Calculated properties

We ran DFT (PBEsol) on a (110) slab of AgCo [P4/nmm] (3.9 Å thick film) (remark: doubtful) and found that its minimum distance between any two atoms is 2.201 Å.

We ran PBE+D3(BJ) on Al replacing Ge (site 1 of 2) in Ge3O8Si [Cmmm] (site fraction 1/6) and found that its calculated E_gap (HOMO-LUMO) is 0.000 eV.